Simulation summary

Formula  Space group  Functional  Formation enthalpy [eV per atom]
NbNi4In  P4/nmm  r²SCAN  -0.12